Computed values

According to r²SCAN ΔSCF on r²SCAN+rVV10 geometries, a surface W atom (bonded to 10 W, and to C of the adsorbate; level with the adsorbate-free surface's top heavy atom; one of 2 alike) beside the adsorbed product of the step RuCp2 → Ru(C5H5)* + C5H5* on clean W(110) surface (coverage 0.88 per nm²) (remark: its lab check passed, but had no case like this; the product may have lower forms) has an E_B(W 4f7/2) (E_F = 0, calibrated to one experimental line) of 31.09 eV, a XPS chemical shift of W 4f7/2 from the substrate component of -0.30 eV, an initial-state term of ΔE_B(W 4f7/2) relative to the substrate line of -0.16 eV and a final-state contribution to the W 4f7/2 core-level shift relative to the substrate peak of -0.14 eV.